First-principles data

TiGe2O6 (P42/mnm), (100) surface by r²SCAN → γ_surf 1.0 J m-2
Mn2SbTe (P-6m2), (20-23) surface by r²SCAN → γ_surf 0.5 J m-2
Mo₄N₂H(101̄1) surface (R3m) by PBEsol → γ_surf 2.8 J m-2
BeGaBO₄(103) surface (I4̄) by r²SCAN (remark: may be polar) → γ_surf 1.5 J m-2
Li₂CaO(111) surface (P4/nmm) by r²SCAN → γ_surf 0.6 J m-2
ZnIn(213̄0) surface (P6₃/mmc) by r2SCAN+rVV10 → γ_surf 0.8 J m-2
Cs₂NiTe₂(110) surface (Cmmm), non-spin-polarized by r2SCAN+rVV10 → γ_surf 0.3 J m-2
Mg₂HgZnSe₄(114) surface (I4̄2m) by r2SCAN+rVV10 → γ_surf 0.6 J m-2
K₂WOF₆(110) surface (Cm) by r2SCAN+U+rVV10 → γ_surf 0.2 J m-2
SnGeSb₂Te₂(011̄2) surface (P3m1) by r2SCAN+rVV10 → γ_surf 0.4 J m-2
HfSeS (P3m1), (01-13) surface by r2SCAN+D4 → γ_surf 0.4 J m-2
BaPd2As2 (P4/mmm), (001) surface, another cut by r²SCAN → γ_surf 0.8 J m-2
Sr2AgSb (Fm-3m), (110) surface by r2SCAN+rVV10 → γ_surf 0.7 J m-2
Sb₂TeS₂(201) surface (Pnma) by r2SCAN+rVV10 → γ_surf 0.2 J m-2
Ta₃N(011̄2) surface (R3̄c) by r²SCAN → γ_surf 2.7 J m-2
MoTc₂Si(110) surface (P4/mmm) by PBEsol → γ_surf 2.5 J m-2